compound; system; theory; force pulling the TiO back (at 103.59 fs) [eV/Å]; force pulling the TiO back (at 128.36 fs) [eV/Å]
initially bare TiN(100), with N replaced by O at 2.8 per nm²; recoil ejection of TiO from the surface, 11.07 eV recoil along the outward surface normal applied to TiO as a unit, bridging ligands included, 3 Ti-N, 1 Ti-O and 4 O-Ti surface bonds, Ti 0.22 Å beneath the topmost atom, 0.71 nm² supercell, T = 0 K, single MD trajectory; r2SCAN molecular dynamics; 0.52; 0.15